DFT results

trirutile-type MgTa2O6, V_O, 8j, frac. coords. 0.3 0.3 0.32 by hybrid DFT (HSE06) (remark: further charges may be stable) -> (2+/+) defect level above the top of the valence band 3.82 eV, (2+/+) defect level below the bottom of the conduction band 0.58 eV, (+/0) defect level above the top of the valence band 3.97 eV, (+/0) defect level below the bottom of the conduction band 0.44 eV
LaAgOTe in P4/nmm, Sr on Ag's site by r2SCAN with HSE06 band edges (remark: further charges may be stable) -> no-phonon line energy for hole trapping by the defect in charge state -1 1.70 eV, Franck–Condon relaxation energy on hole trapping by the -1 charge state 0.37 eV, mean energy of the phonons coupled to hole capture by a centre of charge -1 17 meV, lower bound to the Huang-Rhys S factor for hole capture at a centre in charge state -1 21.6, classical barrier ΔE_b for non-radiative hole capture in the -1 charge state 1.19 eV, E_em (radiative h⁺ capture, initial charge -1) 1.33 eV
4H-SiC, migration of the hydrogen interstitial, singly negative by DFT (r2SCAN) -> migration barrier in the (0 0 1) plane 2.46 eV, upper limit of the migration energy for three-dimensional diffusion 3.06 eV
Ba2LaAg5S6 in C2/m, S vacancy, site 4i at 0.41 0 0.26 by r2SCAN with HSE06 band edges (remark: further charges may be stable; From another starting structure this defect rearranged the whole cell, so a lower form exists, its energies are upper limits, and its levels may be wrong) -> (2+/0) defect level above the top of the valence band 0.71 eV, (2+/0) defect level below the bottom of the conduction band 1.54 eV